First-principles data

According to PBEsol, cubic Rb₂TaCl₆ (Fm-3m) has a bulk modulus of 14 GPa.